Simulation summary

Within r2SCAN, NiCuZn₂ (#123) is found to have a ΔHf of -0.17 eV atom⁻¹.

Within r2SCAN, Li₃Pd₂H₃ (#139) (treated as non-magnetic) is found to have a ΔHf of -0.43 eV atom⁻¹.

Zn₅Ni₂₄RuO₃₀ (#12) was studied in r²SCAN+U, where its ΔHf equals -1.25 eV atom⁻¹.

Within r²SCAN+rVV10, InSb₂Se₆ (#162) is found to have a ΔHf of -0.30 eV atom⁻¹.

Within r2SCAN, Si9O17 (P31) is found to have a ΔHf of -2.92 eV atom⁻¹.

Ni₅AlSe (#123) was studied in r2SCAN, where its ΔHf equals -0.17 eV atom⁻¹.

GeTe₂ (#137) was studied in r²SCAN+D4, where its ΔHf equals 0.00 eV atom⁻¹.

Sr₈Bi₃SbO₁₈ (#2) was studied in r2SCAN, where its ΔHf equals -2.28 eV atom⁻¹.